Simulation summary

Compound  Space group  Case  Theory  Remark  Classical capture barrier from the configuration-coordinate curves (electron capture at charge +7) [eV]  Marcus capture barrier (electron capture at charge +7) [eV]  Marcus capture barrier (hole capture at charge +6) [eV]
monoclinic InGaZnO4 (IGZO)  P2/m, No. 10  P incorporated on the O sublattice, with its cations ordered, on the O site with 3 In + 1 Zn neighbours at a mean 2.12 Å, net spin 0 μB at charge +7 and 1 μB at charge +6, in a metastable form at charge +6  r2SCAN  it has rearranged away from the named sites; one charge is never the lowest (negative U); an unsure charge correction; from an extrapolated curve; such barriers missed their lab check, and real ones can be far lower  0.00  0.00  0.01